At the PBEsol on HSE06+D3(BJ) geometries level, an O vacancy (charge 0; 1.5 Å into the amorphous HfO2 from the interface; nearest its centre are Hf at 1.9 Å, Hf at 2.0 Å and O at 2.1 Å) in a stack of amorphous HfO2 film on a monolayer of WSe2 (remark: atoms' shifts narrowly missed their lab check; one small model of the interface) shows an initial-state Se 3d binding-energy shift caused by the defect (one atom 3.6 Å from the defect's centre) of 0.00 eV, an initial-state Se 3d binding-energy shift caused by the defect (one atom 3.7 Å from the defect's centre) of -0.07 eV, an initial-state O 1s binding-energy shift caused by the defect (one atom 3.8 Å from the defect's centre) of -0.12 eV and an initial-state O 1s binding-energy shift caused by the defect (one atom 3.9 Å from the defect's centre) of -0.12 eV.